Within DFT (r2SCAN), V_O + 1H defect complex in low-density a-InGaZnO4, ρ = 5.53 g cm⁻³ (remark: a learned potential made the glass; not checked against measurements) is found to have a standard deviation over sites of the lowest single-hop migration barrier for H moving between metal atoms, charge state +1 of 0.79 eV and a SD over sites of the lowest one-hop barrier from H on a metal to a hydroxyl, charge state +1 of 0.21 eV.